## a-InGaZnO4 (cooling rate 270 K/ps), 12 non-hydroxyl O atoms (those within 4 Å of the defect) at interstitial H (charge -1; as a hydroxyl; nearest metals Ga at 2.5 Å, Zn at 2.6 Å, Zn at 2.7 Å, In at 2.7 Å and Zn at 2.8 Å)
r2SCAN meta-GGA results
remark: not checked against measurements; a learned potential made the glass; it may ionize in a larger cell; metals trap two of the electrons, and in HSE06 such forms are almost never as stable as charge +1; includes a lasting rearrangement of the glass; without the cell's charged background, about 0.2 eV higher per unit of positive charge
mean initial-state O 1s binding-energy shift (relative to the same atoms without the defect): -0.07 eV